r²SCAN+rVV10 gives the reaction CH3* → CH2* + H* (decomposition of an adsorbed fragment; the group's H moves to a surface Si atom that is two bonds from its site) at the two atoms of one dimer (Si-CH3 and Si-H) on otherwise clean Si0.5Ge0.5(001)-2×1, strained to the lattice of Si (−2.0%) (2.36 nm² cell) (remark: one random arrangement of the alloy; the reference surface relaxed to a lower form) a R(H-Si) in the transition-state geometry, new bond of 1.64 Å, a TS bond length of the C–H bond that is cleaved of 1.73 Å and a lower bound on ν_imag at the transition state of 1273 cm-1.